Within r2SCAN+rVV10, CuSbAs2 in I-42d (at 300 K) is found to have a median phonon mean free path for heat conduction of 100 nm, a median heat-carrier speed of 2.1 km s⁻¹ and a median relaxation time τ of the heat carriers of 44 ps.
Mg2 Se1 Te1 in #156 (T/K = 300) was studied in r2SCAN+rVV10, where its median phonon mean free path for heat conduction equals 76 nm, its median heat-carrier speed equals 1.9 km s⁻¹ and its median relaxation time τ of the heat carriers equals 40 ps.
Ba2MgGa2P4 in C2/m (at 300 K) was studied in r2SCAN, where its median phonon mean free path for heat conduction equals 20 nm, its median heat-carrier speed equals 2.4 km s⁻¹ and its median relaxation time τ of the heat carriers equals 8.2 ps.
LiFeO2 in Pna21 (at 600 K) was studied in r2SCAN+U, where its median phonon mean free path for heat conduction equals 33 nm, its median heat-carrier speed equals 3.2 km s⁻¹ and its median relaxation time τ of the heat carriers equals 9.7 ps.
Cu1 Ga1 S1 Se1 in #24 (T/K = 600) was studied in r2SCAN, where its median phonon mean free path for heat conduction equals 68 nm, its median heat-carrier speed equals 2.5 km s⁻¹ and its median relaxation time τ of the heat carriers equals 25 ps.
AmI3 in R-3 (at 300 K) was studied in r2SCAN+rVV10, where its median phonon mean free path for heat conduction equals 8.3 nm, its median heat-carrier speed equals 0.87 km s⁻¹ and its median relaxation time τ of the heat carriers equals 7.6 ps.
Within r2SCAN+U, Co1 Mg14 Ni1 O16 in #47 (T/K = 300) is found to have a median phonon mean free path for heat conduction of 220 nm, a median heat-carrier speed of 5.7 km s⁻¹ and a median relaxation time τ of the heat carriers of 40 ps.
Co1 Mn1 Sn1 Ti1 in #216 (T/K = 300) was studied in r2SCAN, where its median phonon mean free path for heat conduction equals 13 nm, its median heat-carrier speed equals 2.3 km s⁻¹ and its median relaxation time τ of the heat carriers equals 5.0 ps.
Within r2SCAN+rVV10, Bi2WO4(TeO3)2 in C2/c (at 300 K) is found to have a median phonon mean free path for heat conduction of 18 nm, a median heat-carrier speed of 1.9 km s⁻¹ and a median relaxation time τ of the heat carriers of 9.9 ps.
Within r2SCAN, Cr1 O6 Pd1 Ti1 in #102 (T/K = 300) is found to have a median phonon mean free path for heat conduction of 20 nm, a median heat-carrier speed of 3.8 km s⁻¹ and a median relaxation time τ of the heat carriers of 3.3 ps.
Within r2SCAN, CaAl2O4 in P21/c (at 600 K) is found to have a median phonon mean free path for heat conduction of 5.1 nm, a median heat-carrier speed of 3.2 km s⁻¹ and a median relaxation time τ of the heat carriers of 1.7 ps.
Co1 Ge1 Mn1 Ti1 in #216 (T/K = 300) was studied in r2SCAN, where its median phonon mean free path for heat conduction equals 32 nm, its median heat-carrier speed equals 2.9 km s⁻¹ and its median relaxation time τ of the heat carriers equals 13 ps.